{"formula": "V3Ag", "sg": "Cmmm", "xc": "r2SCAN", "states at the Fermi level per eV per atom of its element (V 3d)": 1.02, "states at the Fermi level per eV per atom of its element (Ag 4d)": 0.094}
{"formula": "MgRh5Ga4", "sg": "P4/mmm", "xc": "r2SCAN", "shear modulus [GPa]": 89.4, "Young's modulus [GPa]": 231, "Poisson ratio": 0.29, "density [g/cm³]": 9.88, "hydrostatic bulk modulus [GPa]": 187, "universal anisotropy index": 0.01}